The reaction AsH3(g) → AsH2* + H* (dissociative adsorption) at the two atoms of the upper terrace's last dimer (bare Si and bare Si) on H-covered Si(001)-(2×1) with rebonded SB step edges, apart from the reacting sites (4.73 nm² cell) was studied in RPBE//r2SCAN+rVV10 (remark: not checked against measurements), where its adsorption energy of the reactant before it reacts (negative values mean binding) equals -0.26 eV and its reaction energy with the separated reactants as the zero of energy, to the product equals -2.00 eV.
Within rev-vdW-DF2//r2SCAN+rVV10, the ligand transfer F* + Hhfac → hfac* + HF, which hands hfac to a top Si atom (originally bonded to 3 O and 1 F) on α-cristobalite SiO₂(101) at a surface fluorine density of 4.9 nm⁻² (1.63 nm² cell) (remark: not checked against measurements) is found to have a ΔE_ads before reaction (negative if bound) of -0.39 eV, an energy change of reaction, separated reactants to products after desorption of 0.90 eV, a reaction energy to the adsorbed products, referenced to the separated reactants, excluding desorption of 0.87 eV, an energy to desorb the gaseous product of 0.04 eV and a reaction energy from the separated reactants to the separated products, in the surface's lowest form found of 0.71 eV.